DFT results

According to r2SCAN-L, MgV2Ga4 (I4/mmm) has a computed bandgap of 0.00 eV.
At the GW (G0W0@HSE06) level, LiAgZnSiSe$_3$Te (P1) shows a computed bandgap of 2.23 eV.